formula, space group, case, method, remark, result
hydroxylated β-Ga2O3(010) with 5.8 μ1-OH and 5.8 μ-OH per nm², -, "etch step *Ga + *OH + HI(g) → *Ga-I + H2O(g) (HI turning OH into H2O), 1.37 nm² surface cell", HSE06-D3(BJ)//r2SCAN+rVV10, not checked against measurements; a barrierless path may exist; a better way to the gas may need less; a higher saddle may lie on the way; the saddle covers only a later part of the step, "max(E_later − E_earlier) over all pairs of states on the reaction pathway, desorption included 1.25 eV"
β-Si3N4(0001) with 6.0 OH and 6.0 NH per nm², -, "band of the O-H stretch of hydrogen-bonded OH bonded to Si (one mode per cell) at the reacting site after the step O-H* + SiMe3(NMe2) → O-SiMe3* + HNMe2, 1.5 nm² cell", PBEsol, such values missed their lab check in r2SCAN+rVV10; the product may have lower forms, harmonic vibrational wavenumber ν̃ 3182 cm⁻¹
interstitial O atom beneath the Ru(10-10) surface, -, "least tightly bound of 10 adsorbed O per cell (14.4 per nm²), incorporated at its most favorable site 2.15 to 4.3 Å into the slab, with the others kept on the surface", rev-vdW-DF2, "this method missed its lab check on pure metals; reference state: metastable, as a structure with a displaced host atom lies lower", E − E(O on surface) 0.93 eV
4H-carborundum, -, "F–Ga complex (F_C–Ga_Si), 4H polytype, charge 0, on the Si site with 4 C at 1.89 to 1.90 Å and the C site with 4 Si at 1.89 Å, atom: Ga with 3 C at 1.94 to 1.95 Å and 1 F at 2.07 Å, part of the defect", r2SCAN ΔSCF, "such values missed their lab check, which had only other elements", "Ga 2p BE shift referenced to the gallium-on-silicon defect with charge -1 1.27 eV; Ga 2p BE shift due to initial-state effects, relative to the Ga-on-Si defect at q = -1 1.19 eV; final-state relaxation contribution to the Ga 2p BE shift (reference: Ga on the Si sublattice at charge -1) 0.08 eV"
Co(CO)3(NO) adsorbed on Co/Si-terminated CoSi(100) precovered with 4.3 I per nm², -, 1.17 nm² cell, optB88-vdW//rev-vdW-DF2, the same calculation in rev-vdW-DF2 missed its lab check on clean surfaces; the surface itself rearranges; an adsorbed state may be short-lived; a pose with a barely broken bond is lower; it may split as it lands, shift in adsorption energy vs. the clean surface (positive if weaker) 0.10 eV
single Hf adatom at a close-packed step on the Al(100) surface, -, -, r2SCAN+rVV10, "this method missed its lab check on metal adatoms; the adatom is metastable, as it's lower once it enters or rearranges the surface", "adsorption energy at the step foot, relative to the free atom (negative = bound) -5.254 eV"
Si2N2O (disilicon dinitride oxide), Cmc2_1, "Sb substituting for Si, M_tot = 0 μ_B at q = -1, M_tot = 1 μ_B at q = -2", r2SCAN, one charge is never the lowest (negative U); the same atoms are lower as another defect; such values missed their lab check, "Franck–Condon relaxation energy in charge state -1 after a vertical transition from charge state -2 1.67 eV; S_HR in charge state -1, from the geometry of charge state -2 56; effective phonon energy at charge -1, -1/-2 configuration coordinate 26 meV; Franck–Condon relaxation energy in charge state -2 after a vertical transition from charge state -1 1.45 eV; S_HR in charge state -2, from the geometry of charge state -1 36; effective phonon energy at charge -2, -1/-2 configuration coordinate 36 meV"
hydrogen-terminated germanium (110) with one Ge-H bond per top-layer atom, -, "etch step (*Ge)(*GeH)2Ge(OH) + HF(g) → (*Ge)(*GeH)GeF(OH) + *GeH2 (HF breaking the Ge-Ge chain bond), 1.36 nm² surface cell", HSE06-D3(BJ)//r2SCAN+rVV10, r2SCAN+rVV10 missed its lab check on barriers, "E(TS) − E(adsorbed reactants) 2.36 eV; relative TS energy (separated reactants = 0) 1.83 eV; backward activation energy E_a,b 1.20 eV"
Nb (niobium metal), Im-3m, "freestanding (110) thin film (t = 1.17 nm), 5 layers of atoms, upper face decorated with ordered fluorine adatoms (6.4 nm⁻²), J ∥ [1-1-1], T = 300 K", PBEsol on rescaled r2SCAN geometries, not checked against measurements, conductance per unit width in the ballistic limit (Fermi energy shifted by -0.2 eV) 18.6 G₀/nm; conductance per unit width in the ballistic limit (Fermi energy shifted by -0.1 eV) 18.0 G₀/nm; conductance per unit width in the ballistic limit (Fermi energy shifted by +0.1 eV) 15.8 G₀/nm; conductance per unit width in the ballistic limit (Fermi energy shifted by +0.2 eV) 15.2 G₀/nm
low-cristobalite SiO2(101) (single-silanol coverage: 4.9 nm⁻²), -, "band of the antisymmetric deformation of CH3 bonded to C (4 modes per cell) at the reacting site after the step O-H* + Ru(EtCp)(dmpd) → O-Ru(dmpd)* + EtCpH (dmpd = 2,4-dimethylpentadienyl), cell area 1.6 nm²", PBEsol, such values missed their lab check in r2SCAN+rVV10; the product may have lower forms, harmonic band position averaged over modes with intensities as weights 1406 cm⁻¹
Ni at the Σ7 (111) twist grain boundary in fcc Cu, -, 0.86 solute atoms per nm², PBEsol, the same calculation in r2SCAN missed its lab check; the solute's site lies off the boundary plane, "min. E_seg, E(most stable segregation site) − E(most stable site in bulk Cu) 0.02 eV"
"rearranged form of fluorinated monoclinic HfO2(-111), with F, after adsorbing 3.1 HF per nm²", -, "removal of one surface atom as H2O(g), 1.31 nm² cell", r2SCAN+rVV10, "not checked against measurements; a rebuilt layer, which a real surface needn't reach; an upper bound", "ΔE_rem (minimum over sites found, any ligands supplied by the surface) 1.44 eV"